Computed values

Crystal, Space group, System, Theory, Remark, γ_surf [J m-2]
Zr5Fe4Co, No. 123, "(110) slab, thickness t = 4.4 Å", EAM (force field), -, 2.31
BaInSb, No. 62, "(001) slab, thickness t = 9.9 Å", r2SCAN+D3(BJ)-ATM, -, 0.57
La3Ni7Cu2, No. 12, "(100) slab, thickness t = 4.1 Å", DFT-LDA, doubtful: it includes the strain energy of another functional's geometry, 1.59
CaZnOS, P63mc, "(11-20) surface, 7.5 Å film", r2SCAN+D3(BJ)-ATM, doubtful: it includes the strain energy of another functional's geometry, 0.94